* Sr2HfRuO6 in I4/m, No. 87, (100) facet, 11.4 Å thick film: DFT-PBE average nearest-neighbor distance 2.087 angstrom, height difference between the highest and lowest nuclei in the film 10.69 angstrom, smallest interatomic separation 1.826 angstrom